Computed values

* monoclinic IGZO (InGaZnO$_{4}$) in P2/m, zinc-zinc pair ($\mathrm{Zn_{Ga}}$–$\mathrm{Zn_{Ga}}$), Ga and Zn ordered in rows, charge -1, spin 1/2, about Cs symmetry, nucleus: Zn with 4 O at 1.94 to 2.00 Å, 2.46 Å from the atom with the most spin: hybrid DFT (HSE06) (remark: the isotropic part lacks core polarization) ⁶⁷Zn HFC tensor eigenvalue of least magnitude -18.4 MHz, middle ⁶⁷Zn A-tensor principal value (ordered by magnitude) -27.2 MHz, ⁶⁷Zn HFC tensor eigenvalue of greatest magnitude -27.2 MHz
* wurtzite ZnO in P63mc, Cu on Zn's site, charge +1, spin 1, about C1 symmetry, nucleus: Zn with 4 O at 1.95 to 2.04 Å, 3.21 Å from the atom with the most spin: hybrid DFT (HSE06) (remark: the isotropic part lacks core polarization) ⁶⁷Zn HFC tensor eigenvalue of least magnitude -2.39 MHz, middle ⁶⁷Zn A-tensor principal value (ordered by magnitude) -3.46 MHz, ⁶⁷Zn HFC tensor eigenvalue of greatest magnitude -4.47 MHz